DFT results

With RPBE, we obtain for Si diffusion along the coherent interface of Rh(111) with Ru(0001) (1:1 surface unit cells, twist angle 0°, in-plane strain in Ru of -0.6% and -0.6%) (remark: the same calculation in r2SCAN missed its lab check; an idealized interface) a Si_Rh–V_Rh pair migration barrier along [-101] of 0.88 eV and a Si_Rh–V_Rh pair migration barrier along [1-21] of 0.88 eV.